DFT results

formula & space group & system & theory & remark & result \\
\hline
double perovskite Sr2AlTaO6 & Fm-3m & (311) surface, ending in half a plane of Ta over SrO3, from the bulk band edges & HSE06 & - & electron affinity 1.4 eV \\
cation-ordered rock-salt lithium orthoniobate & - & interstitial Li & DD-RSH-CAM & further charges may be stable & (+/0) thermodynamic transition level above the valence band edge 5.83 eV; (+/0) thermodynamic transition level below the conduction band edge 1.54 eV \\
CaSc$_2$O$_4$ (calcium scandate) & No. 63 & missing Ca atom & r²SCAN with HSE06 band edges & - & ZPL (e⁻ capture at q = -1) 3.11 eV; d$_{FC}$ (electron capture, initial charge state -1) 1.18 eV; mean phonon energy ħω for electron capture at q = -1 56 meV; lower bound on the Huang–Rhys factor S for electron capture in charge state -1 21.0; classical electron capture barrier for charge state -1 0.79 eV; luminescence band maximum for radiative capture of an electron by the defect with charge -1 1.93 eV \\
Ti$_3$Ni$_4$Sb$_4$ & No. 121 & (001) slab, a half layer of Ni termination above Sb, from the bulk band edges & HSE06 & - & electron affinity 3.6 eV \\